Computed values

the aqueous conversion of [Mn(C2O4)2(H2O)2]²⁻ (distorted octahedral, sextet, ligand bound by 4 carboxyl O) to [Mn(C2O4)2(H2O)]²⁻ (trigonal bipyramidal, sextet, ligand bound by 4 carboxyl O) (balanced by liquid water; ligand, in any protonation state: oxalate) was studied in LC-ωPBE-D3(BJ)/SMD//B3LYP-D4 with no outer waters (remark: not checked against measurements), where its standard ΔG at 25 °C equals -3.2 kJ/mol.

Within LC-ωPBE-D3(BJ)/SMD//B3LYP-D4 with no outer waters, the aqueous conversion of [Cd(C2H4NO2)(OH)(H2O)4] (octahedral, singlet, ligand bound by 1 amine N) to [Cd(C2H4NO2)(OH)(H2O)] (tetrahedral, singlet, ligand bound by 1 amine N and 1 carboxyl O) (balanced by liquid water; ligand, in any protonation state: glycinate) (remark: not checked against measurements) is found to have a standard ΔG at 25 °C of -38.6 kJ/mol.

Within LC-ωPBE-D3(BJ)/SMD//B3LYP-D4 with no outer waters, the aqueous conversion of [Co(C2H7O7P2)(H2O)4]²⁺ (octahedral, singlet, ligand bound by 2 phosphoryl O, protonated at alcohol O and phosphoryl O ×3) to [Co(C2H7O7P2)(H2O)5]²⁺ (octahedral, quintet, ligand bound by 1 phosphoryl O, protonated at phosphoryl O ×4) (balanced by liquid water; ligand, in any protonation state: 1-hydroxyethane-1,1-diphosphonate) (remark: not checked against measurements) is found to have a standard ΔG at 25 °C of 33.4 kJ/mol.

the aqueous conversion of [Hf(C2O4)(OH)(H2O)4]⁺ (pentagonal bipyramidal, singlet, ligand bound by 2 carboxyl O) to [Hf(C2O4)(OH)(H2O)5]⁺ (dodecahedral, singlet, ligand bound by 2 carboxyl O) (balanced by liquid water; ligand, in any protonation state: oxalate) was studied in ωB97M-V/SMD//B3LYP-D4 with no outer waters (remark: not checked against measurements), where its standard ΔG at 25 °C equals 12.7 kJ/mol.